Simulation summary

When Hf5NSi3 (No. 193) is calculated with r²SCAN, the ΔH_f is -1.10 eV/atom.
We ran r²SCAN on rhombohedral GaLaO3 and found that its ΔH_f is -2.96 eV/atom.
We ran r²SCAN on BMn6Si2 (No. 189) (without spin polarization) and found that its ΔH_f is 0.07 eV/atom.
When Pd2Se3Sn (No. 164) is calculated with r2SCAN+rVV10, the ΔH_f is -0.39 eV/atom.
When Ge2Mn3Ni7 (No. 139) is calculated with r²SCAN, the ΔH_f is -0.24 eV/atom.
We ran r²SCAN on AlPRb (No. 12) and found that its ΔH_f is -0.58 eV/atom.
When As2CoNi (No. 164) is calculated with r²SCAN, the ΔH_f is -0.23 eV/atom.
We ran r²SCAN on CdO4Sc2 (No. 227) and found that its ΔH_f is -3.12 eV/atom.
Measurements on CoCr2O4 (Fd-3m) find a formation enthalpy of -342.1 kcal/mol, or -2.119 eV/atom (298 K). When spinel CoCr2O4 is calculated with r²SCAN, the ΔH_f is -2.13 eV/atom.
When Mg2SnSiN4 (Pmn21) is calculated with r²SCAN, the ΔH_f is -0.90 eV/atom.
In the lab, SZn (sphalerite, F-43m) shows a formation enthalpy of -205.98 kJ/mol, or -1.0674 eV/atom (298.15 K). When 4H-SZn (No. 186) is calculated with r²SCAN, the ΔH_f is -0.98 eV/atom.
When Ni4Rh (No. 87) is calculated with r²SCAN, the ΔH_f is 0.00 eV/atom.
When KScMo2O8 (P-3m1) is calculated with r2SCAN+rVV10, the ΔH_f is -2.58 eV/atom.
When AgAsHgO4 (No. 63) is calculated with r²SCAN, the ΔH_f is -0.84 eV/atom.
We ran r2SCAN+rVV10 on Bi3NbO7 (No. 2) and found that its ΔH_f is -1.85 eV/atom.
When Bi2MgSe4 (No. 166) is calculated with r2SCAN+rVV10, the ΔH_f is -0.72 eV/atom.